tungsten silicide WSi₂ [I4/mmm, tetragonal], Clᵢ diffusion; RPBE on rescaled r2SCAN geometries (remark: not checked against measurements); migration barrier for diffusion in three dimensions (without zero-point energy) 1.82 eV; migration barrier for diffusion in three dimensions (with zero-point energy from r2SCAN) 1.80 eV
Fe [Im-3m, cubic], Bᵢ diffusion, FM spin configuration; r2SCAN on rescaled RPBE geometries (remark: the same calculation in RPBE missed its lab check on diffusivities; this functional tends to overestimate metals' moments); migration barrier for diffusion in three dimensions (without zero-point energy) 0.72 eV; migration barrier for diffusion in three dimensions (with zero-point energy from RPBE) 0.69 eV